Simulation summary

compound	symmetry	system	functional	remark	result	lab value
ordered Ge1.5Si1.5N4	Pm	neutral nitrogen monovacancy (V_N) (site 4 of 8), 28-atom supercell	DFT (r2SCAN)	-	calculated largest spacing between adjacent energy levels near the Fermi level 1.602 eV; calculated HOMO-LUMO energy gap ΔE_HL 0.000 eV	-
MgHf2O5 (001)	Cmcm	5.2 Å slab	DFT-PBE	-	calculated direct band gap 3.769 eV	-
AuGaO3	Cc	-	HSE06@PBE	-	calculated direct band gap 2.769 eV	-
MnHg2S3	I-4m2	selenium atom occupying a sulfur lattice site (Se_S) (next to 2 Hg and 2 Mn), 1-in-12 replacement	DFT-PBEsol	-	unit cell dimension a 4.046 angstrom; unit-cell edge length c 17.26 angstrom; average distance from the impurity site to the 4 nearest atoms 2.553 angstrom; relative change in volume per atom 1.177 %	-
D022 VPd3 (100)	I4/mmm	5.7 Å slab	DFT-PBEsol	-	magnetic moment 0.40 Bohr magnetons per atom	-
ZrGeSi4N8	Pm	-	PET-OMat-S (machine-learned potential)	-	mean atomic volume 12.0 Å3/atom	-
Ag6ZnIn	P4/mmm	neutral zinc antisite on the indium site (Zn_In), relative to the pure elements, supercell of 32 atoms	DFT-PBEsol	doubtful: it includes the strain energy of another functional's geometry	formation energy E_f 0.39 eV	-
ordered Sn0.5Ge0.5N	Ima2	aluminum atom occupying a tin lattice site (Al_Sn), 1-in-8 replacement	DFT (r2SCAN)	-	ΔE_sub -0.97 eV	-
NaSbTe2 (11-20)	P3m1	7.8 Å slab	DFT (r2SCAN)	doubtful: it includes the strain energy of another functional's geometry	surface energy per unit area 0.05 J/m^2	-
ordered Ga1.5Al0.5O3	R3	neutral oxygen monovacancy (V_O) (site 2 of 2), relative to the pure elements, supercell of 40 atoms	SevenNet-0 (machine-learned potential)	-	formation energy E_f 5.36 eV	-
RuAl2 (110)	I4/mmm	13.4 Å slab	DFT-PBEsol	doubtful: it includes the strain energy of another functional's geometry	surface energy per unit area 1.98 J/m^2	-
Mn3Ge	Pm-3m	(111) surface, 6.2 Å film	DFT-PBEsol	-	work function 4.75 eV	-
wurtzite AlN (10-10)	-	10.7 Å slab	DFT-PBE	-	valence band maximum below the vacuum level 5.60 eV	AlN (P63mc): ionisation energy 9.5 eV (air-exposed epitaxial film, unchanged after sputter and anneal, synchrotron ARUPS)
Ge4SSeTe2	Pm	sheet, 1 layer	DFT (LDA)	doubtful	average electron effective mass 0.19 m₀	-
Ag6ZnSn	Pmm2	neutral tin antisite on the zinc site (Sn_Zn), 32-atom supercell	DFT-PBEsol	-	mean radial displacement of the defect's first coordination shell (positive outward) 0.059 angstrom; greatest distance moved by any host atom 0.071 angstrom	-
SrAg2Hg	Cmcm	(001) surface, 15.1 Å film	DFT (r2SCAN)	-	N(E) within ~0.2 eV of E_F 0.411 states/eV per atom	-